Calculated properties

Crystal  Space group  Functional  Absorption cross section per unit volume of a small sphere in water from 400 to 700 nm [μm²/μm³]  Absorption cross section per unit volume of a small sphere in water from 700 to 1350 nm [μm²/μm³]
RhSe4  P21/c  r²SCAN+rVV10  10  3.9
Ag2Zn2F7  Fd-3m  DFT (r2SCAN)  5.6  1.7
La3CS2  C2/c  DFT (r2SCAN)  13  16
NbVRh2  P4/mmm  DFT (r2SCAN)  8.8  3.9
Ca3Au2Si3  Cmcm  DFT (r2SCAN)  18  7.5
Ca2NiIr2  Immm  DFT (r2SCAN)  14  5.4
Ga4Al5  Cmmm  DFT (r2SCAN)  3.1  1.0
Zr3TiRh2  P4mm  DFT (r2SCAN)  13  4.2